DFT results

compound & symmetry & case & theory & computed widest gap near the Fermi level [eV] & computed gap between filled and empty levels [eV] \\
\hline
lead titanium tin oxide (PbTi2SnO6) & Amm2, no. 38 & neutral Sn self-interstitial, supercell of 30 atoms & AM05 & 0.590 & 0.187 \\
magnesium bismuth telluride (MgBi2Te4) & R-3m, no. 166 & - & optB88-vdW & 0.750 & 0.750 \\